crystal  space group  case  method  remark  result  experiment
Ga6N2P2BiSb  #1  -  SG4  -  mean atomic volume 19 Å³ per atom  -
NaMg2GaO4  I-42m  -  optPBE-vdW  -  formation energy per atom -2.4 eV atom⁻¹  -
SrZnOTe  #186  -  MACE-MPA-0 (machine-learned potential)  without LO-TO splitting  maximum zone-center phonon frequency (no LO-TO splitting) 555 cm^-1  -
LaAuZnGa2  I-4m2  -  vdW-DF3-opt1  -  formation energy per atom -0.6 eV atom⁻¹  -
NbW3Ti2C3  P3m1  -  HSE06  doubtful: it includes the strain energy of another functional's geometry  formation energy per atom -0.5 eV atom⁻¹  -
Mg2Cd4Se5Te  P3m1  -  PET-OMat-S (machine-learned potential)  -  lowest optical-branch frequency at the BZ center (negative for an imaginary mode) 20.42 cm^-1  -
ScPdGa intermetallic  #63  -  PBEsol  -  density of electronic states g(E) within roughly 0.2 eV on either side of the Fermi level 0.445 states/eV per atom; polycrystalline shear modulus in the Voigt-Reuss-Hill approximation 49.14 GPa; VRH Young's modulus 129.4 GPa; polarization-averaged intraband plasma energy 3.674 eV; ⟨ρλ⟩ (orientational average) 18.77 10⁻¹⁶ Ω m²; Poisson's ratio (Hill) 0.317  -
Ti3Cu4 intermetallic  #139  uniaxial strain ∥ [001]: +1%  r2SCAN  -  lattice parameter a 3.104 Å; lattice parameter c 19.97 Å; D_calc 6.866 g/cm^3; ⟨dNN⟩ 2.573 Å; shortest Cu–neighbor distance in the first coordination shell 2.533 Å; maximum distance from Cu to its first-shell neighbors 3.104 Å  unstrained Ti3Cu4 (tetragonal, I4/mmm): a = 3.13, c = 19.94 Å